Simulation summary

rMS-RPBEl run on RbAgF2 in R-3m finished: calculated maximum bandgap in the neighbourhood of the Fermi energy = 3.011 eV, calculated energy of the lowest unoccupied state relative to the highest occupied state = 3.011 eV
mBEEF run on HfSn3S7Se in R3m, neutral S vacancy (site 1 of 3), 24-atom cell, from the pure elements (remark: doubtful: it includes the strain energy of another functional's geometry) finished: ΔEf = 1.45 eV
PBEsol run on K₂Pb₂O₃ in I2₁3, #199, point defect V_K[0], supercell of 28 atoms (remark: doubtful) finished: net spin magnetisation per cell = 0.456 μB, maximum local spin moment = 0.039 μB
HSE06 run on Au₄Cu₅Zn in C2/m, #12, (010) facet, 3.9 Å slab finished: E_vac − EF = 4.81 eV
r²SCAN+D3(BJ) run on In₂Ga₄Te₃S₃, two-dimensional (2D) nanosheet (remark: doubtful) finished: electron affinity χ = 4.00 eV
PBEsol run on Ga5P4Sb in I-4, (100) surface, 13.2 Å film finished: E_vac − E_VBM = 4.74 eV
HISS run on Ba₂PtAuAl₄ in Amm2, #38, (010) facet, 10.7 Å slab (remark: doubtful: it includes the strain energy of another functional's geometry) finished: γ_surf = 1.09 J/m2
PBEsol run on YPdAl5 in P4/mmm, neutral H interstitial, 28-atom cell finished: density of states within about 0.4 eV of the Fermi energy = 0.288 states/eV per atom
BEEF-vdW run on NaFeGe₂O₆ pyroxene, point defect V_Fe[0], supercell of 40 atoms (remark: not the ground state) finished: net spin magnetisation per cell = 9.999 μB, maximum local spin moment = 3.864 μB
PBEsol run on Hg₆Cd₂Se₃STe₄ in Pm, #6 finished: ΔE_mix vs. R3m Hg₃CdSe₂Te₂ and R3m Hg₃CdS₂Te₂ = -2.477 meV per atom
PBEsol run on scheelite-type YVO₄, point defect Gd_Y, sublattice concentration 1/4 finished: calculated maximum bandgap in the neighbourhood of the Fermi energy = 2.779 eV, calculated energy of the lowest unoccupied state relative to the highest occupied state = 2.779 eV [observed: undoped YVO4 (I41/amd): band gap = 3.5 eV (host of activated phosphor)]
r2SCAN run on Ti6AuGa5 in Immm, (001) surface, 17.7 Å film finished: density of states within about 0.2 eV of the Fermi energy = 0.848 states/eV per atom